Crystal; Symmetry; Case; Theory; Remark; Result
ScAl7N8; Cm; Nb on Al's site, an ordered alloy, on the 2a site with 4 N neighbours at a mean 1.91 Å; HSE06; -; highest stable charge state 2 e
zinc-blende GaP; -; Ar in an interstitial position (Ar_i); r²SCAN with HSE06 band edges; "the carriers may be the host's own; a lower state may be missing"; "highest stable charge state 2 e; minimum stable charge state 0.00 e"
Ge4SeS3; P-1; substitutional C on the S site (CS), ordered compound, not a random alloy, Wyckoff site 2i, 3 × Ge at d_avg = 2.43 Å; r²SCAN+rVV10 with HSE06 band edges; -; "highest stable charge state 0.00 e; minimum stable charge state -2 e"
galena (PbS); -; substitutional Li on the Pb site (LiPb); r²SCAN+rVV10 with HSE06 band edges; this method missed its lab check; "highest stable charge state 0.00 e; minimum stable charge state -1 e"
substitutional Ta on the S site in freestanding 2H-WS2 monolayer; -; -; HSE06; -; "most positive stable charge state 1 e; lowest stable charge state 0.00 e"
bixbyite Sc2O3; -; substitutional Mg on the Sc site (MgSc), Wyckoff position 24d, coordinated by 6 O at an average distance of 2.12 Å; DD-RSH-CAM; "a further charge may be stable; this method missed its lab check"; highest stable charge state 1 e
Mg3CdTe4; P-43m; Hf on Cd's site, an ordered alloy; DD-RSH-CAM; -; "highest stable charge state 2 e; minimum stable charge state 0.00 e"
zinc-blende BP; F-43m; Sc on B's site; r²SCAN with HSE06 band edges; -; "highest stable charge state 2 e; minimum stable charge state 0.00 e"
MgZn3Se4; P-43m; substitutional Ge on the Mg site (GeMg), ordered phase of the alloy; r²SCAN with HSE06 band edges; -; "highest stable charge state 2 e; minimum stable charge state 0.00 e"
B-Ta2O5; C2/c; As on O's site, on the 8f site with 2 Ta neighbours at a mean 1.92 Å; DD-RSH-CAM; this method missed its lab check; highest stable charge state 7 e
Ga7AlAs8; F-43m; Au in an interstitial position (Au_i), ordered phase of the alloy; DD-RSH-CAM; "a lower state may be missing; this method missed its lab check"; "highest stable charge state 1 e; minimum stable charge state -1 e"
rhombohedral Bi2Se3; R-3m; Li in an interstitial position (Li_i); r²SCAN+rVV10 with HSE06 band edges; "a lower state may be missing; this method missed its lab check"; "highest stable charge state 1 e; minimum stable charge state 0.00 e"
Ge4Se3S; P-1; substitutional Bi on the Ge site (BiGe), chemically ordered alloy, 2i lattice site, coordination shell of 1 S and 2 Se with mean radius 2.53 Å; HSE06; this method missed its lab check; "highest stable charge state 1 e; minimum stable charge state -1 e"
sphalerite (ZnS); -; substitutional P on the Zn site (PZn); r²SCAN with HSE06 band edges; a further charge may be stable; highest stable charge state 3 e
InAl3As4; P-43m; substitutional Zn on the In site (ZnIn), ordered phase of the alloy; HSE06; not checked against measurements; "highest stable charge state 0.00 e; minimum stable charge state -1 e"
Zn4SeS3; P-43m; substitutional Cr on the Zn site (CrZn), ordered phase of the alloy; r²SCAN with HSE06 band edges; "a charge may not be stable; this method missed its lab check"; highest stable charge state 2 e
rhombohedral perovskite LaAlO3; -; substitutional B on the O site (BO); DD-RSH-CAM; -; "highest stable charge state 5 e; minimum stable charge state -3 e"
wurtzite InN; P63mc; Ag on In's site; r²SCAN with HSE06 band edges; "a charge may not be stable; a further charge may be stable; this method missed its lab check"; highest stable charge state 2 e
Ga3AlP4; P-43m; O on P's site, an ordered alloy; DD-RSH-CAM; this method missed its lab check; "highest stable charge state 1 e; minimum stable charge state -1 e"
monoclinic ZrO2; P2_1/c; substitutional As on the O site (AsO), Wyckoff 4e, neighbour shell 3 × Zr + 1 × O, d_avg = 2.21 Å; HSE06; not checked against measurements; highest stable charge state 7 e
3R-MoS2; R3m; K on Mo's site; HSE06; a further charge may be stable; highest stable charge state 0.00 e
luzonite-type Ga3AlAs4; -; substitutional W on the Al site (WAl), ordered phase of the alloy; HSE06; -; "highest stable charge state 1 e; minimum stable charge state -1 e"
MgZnSe2; P-4m2; substitutional B on the Mg site (BMg), ordered phase of the alloy; HSE06; this method missed its lab check; "highest stable charge state 1 e; minimum stable charge state 0.00 e"
B-Nb2O5; -; substitutional K on the Nb site (KNb); r²SCAN with HSE06 band edges; -; "highest stable charge state 4 e; minimum stable charge state -4 e"
YAl3N4; Cm; substitutional Ba on the Y site (BaY), ordered phase of the alloy; HSE06; not checked against measurements; "highest stable charge state 1 e; minimum stable charge state -1 e"
Al8SbAs7; F-43m; substitutional F on the Sb site (FSb), ordered phase of the alloy; HSE06; a further charge may be stable; "highest stable charge state 2 e; minimum stable charge state 0.00 e"
α-As2Se3; -; Cr in an interstitial position (Cr_i); r²SCAN+rVV10 with HSE06 band edges; "a lower state may be missing; a charge may not be stable"; "highest stable charge state 3 e; minimum stable charge state -3 e"
wurtzite CdS; P63mc; Sc on Cd's site; HSE06; this method missed its lab check; "highest stable charge state 1 e; minimum stable charge state 0.00 e"
Zn2SnO4; P4_122; substitutional F on the O site (FO), Wyckoff site 8d, coordinated by 3 Zn and 1 Sn at an average distance of 2.04 Å; r²SCAN with HSE06 band edges; this method missed its lab check; "highest stable charge state 1 e; minimum stable charge state 0.00 e"
stibnite Sb2S3; Pnma; Hf on Sb's site, on the 4c site with 5 S neighbours at a mean 2.70 Å; HSE06; this method missed its lab check; "highest stable charge state 1 e; minimum stable charge state -1 e"
ceria (CeO2); Fm-3m; interstitial Co; DD-RSH-CAM; "a lower state may be missing; a further charge may be stable; this method missed its lab check"; "highest stable charge state 5 e; minimum stable charge state 0.00 e"
ferroelectric LiNbO3; R3c; substitutional Cd on the Li site (CdLi); r²SCAN with HSE06 band edges; "a further charge may be stable; this method missed its lab check"; "highest stable charge state 1 e; minimum stable charge state 0.00 e"